Simulation summary

DFT (r2SCAN) run on Li3AgPb4Te4F4 in I-42m finished: harmonic mean of the directional hole effective masses = 0.480 m₀, energy of mixing ΔE_mix (reference states: AgPbTeF and LiPbTeF, both in space group P4/nmm) = -2.213 meV atom⁻¹